Simulation summary

r2SCAN+rVV10 gives ordered MgTe0.5Se0.5 (R3m) a lowest eigenvalue of the piezoelectric strain tensor d_3jk (field along polar axis 3) of -2.3 pC/N, a k²_max (thickness-shear mode) of 2.5 %, a maximum e31,f of 0.20 C/m2 and a highest thin-film figure of merit for energy harvesting (e31,f²/ε) of 0.6 GPa.